First-principles data

An Al_Fe center in austenite (Fe) (1 in 27) was studied in PET-OMat-S (machine-learned potential), where its substitution energy equals -0.66 eV.
A neutral V_Sc center (site 1 of 3) in InSc3Y2N6 (space group Pm) (24-atom cell) was studied in LAK (remark: doubtful: the moment doesn't fit the electron count, so bands are partly filled on this k-mesh), where its net spin moment of the cell equals 2.821 μB and its largest spin moment on one atom equals 0.396 μB.
Within DFT (PBEsol), a (100)-oriented surface of Sn2AuNi (space group Pmmn) (3.8 Å film) is found to have a surface energy of 0.83 J/m2.
Within rev-vdW-DF2, a Cd_Pd center (site 2 of 3) in tetragonal PdS (1 in 16) (remark: doubtful: it includes the strain energy of another functional's geometry) is found to have a substitution energy of 0.18 eV.
Within hybrid DFT (HSE06), MnCo2Sn (space group Fm-3m) is found to have a density of states within about 0.4 eV of the Fermi level of 0.534 states/eV per atom, a spin polarisation near the Fermi level of -58.07 % and a largest spin moment on one atom of 4.102 μB. Experiment gives it an ordered moment of 3.6 μB (L2_1, for Mn).
Within TM, Al6Ti4ZrHf3 (space group Imm2) (remark: doubtful: it includes the strain energy of another functional's geometry) is found to have an energy of mixing from Hf2Ti2Al3 and Zr2Ti2Al3 in the P6/mmm structure of 0.517 meV/atom.
Within DFT (r2SCAN), Al6Ti4WMo (space group Cm) is found to have a density of 5.607 g/cm³, a mean distance to the nearest neighbour of 2.745 Å, a lattice constant a of 7.484 Å, a lattice constant b of 8.067 Å, a lattice constant c of 6.487 Å and a β of the conventional cell of 106.8 °.
A nanosheet of GeSbTe3 (space group R-3) (2 layers) was studied in HSE06+D3, where its cleavage energy equals 0.22 J/m2.
A nanosheet of Mn2CdBr6 was studied in HSEsol, where its electron affinity equals 3.21 eV.
A neutral V_Mo center in MoTaTi2Si4 (space group Pmm2) (32-atom cell) was studied in MS2, where its density of states within about 0.4 eV of the Fermi level equals 0.548 states/eV per atom.
Within HSEsol, Ni4RuCo5Rh2 (space group Cm) (remark: doubtful: it includes the strain energy of another functional's geometry) is found to have an energy of mixing from RhCo3Ni2 and RhRu3Ni2 in the Amm2 structure of -28.47 meV/atom.
A Te_Se center (site 2 of 5) in Sn2Zr2S3Se5 (space group P3m1) (1 in 20) was studied in BEEF-vdW, where its substitution energy equals 0.78 eV.
A (110)-oriented surface of Ag2GeS2Se (space group Cmc21) (18.0 Å film) was studied in vdW-DF3-opt2 (remark: doubtful: it includes the strain energy of another functional's geometry), where its surface energy equals 0.39 J/m2.
Within hybrid DFT (HSE06), the (11-20) surface of Ba2MgAu6Al (space group R-3m) (10.3 Å film) is found to have a theoretical band gap of 0.00 eV.
Within DFT (r2SCAN), a Pt_In center in delafossite InAgO2 (space group R-3m) (1 in 7) is found to have a lattice constant a of 3.274 Å, a lattice constant c of 19.09 Å, a mean distance from the doped site to its 6 nearest neighbours of 2.041 Å and a change in volume per atom of -0.297 %.
Within HSE06+D3, Y2O2BrI (space group P4mm) is found to have a theoretical smallest direct gap of 4.823 eV and a hole mass (harmonic mean over directions) of 0.680 m_e.
A (001)-oriented surface of ZnLiNaSe2 (space group C2/m) (7.9 Å film) was studied in hybrid DFT (HSE06), where its mean distance to the nearest neighbour equals 2.560 Å, its distance between the film's outermost nuclei equals 5.565 Å and its shortest distance between two atoms equals 2.451 Å.
Within DFT (PBEsol), a Li_Mg center (8-fold site) in Au3Mg5 (space group P63/mcm) (1 in 20) is found to have a substitution energy of -0.02 eV.
Within PBEsol+DMFT, TiHfK2S4 (space group P2/m) is found to have a theoretical band gap of 0.00 eV.
A (110)-oriented surface of Al2VTi (space group P4/mmm) (5.8 Å film) was studied in r2SCAN+rVV10 (remark: doubtful), where its surface energy equals 1.90 J/m2.
CuZnPt7 (space group P312) was studied in MS2 (remark: doubtful: it includes the strain energy of another functional's geometry), where its energy of mixing from Pt7Cu2 and Pt7Zn2 in the P-31m structure equals -13.49 meV/atom.
Within hybrid DFT (HSE06), a neutral Cd_i center in HgCd2Te3 (space group C2) (24-atom cell) is found to have a theoretical widest gap near the Fermi level of 0.232 eV and a theoretical gap between filled and empty levels of 0.232 eV.
A (101)-oriented surface of ZrSc2Mg2 (space group I4/mmm) (9.5 Å film) was studied in DFT (PBEsol), where its work function equals 3.39 eV.
A (10-10)-oriented surface of Nb3Ti3GeSi2 (space group P-62m) (17.7 Å film) was studied in rev-vdW-DF2 (remark: doubtful: it includes the strain energy of another functional's geometry), where its surface energy equals 2.69 J/m2.